Simulation summary

When a neutral vacancy on the phosphorus sublattice (next to 3 Ca and 6 Li) in lithium calcium phosphide LiCaP (P31m, #157) (27-atom cell, from the pure elements) is calculated with r²SCAN, the defect formation energy is 4.7 eV.
When neutral antisite silver on the calcium sublattice in CaAg intermetallic (Cmcm, #63) (24-atom cell, Ag-rich) is calculated with PBEsol, the defect formation energy is 0.6 eV.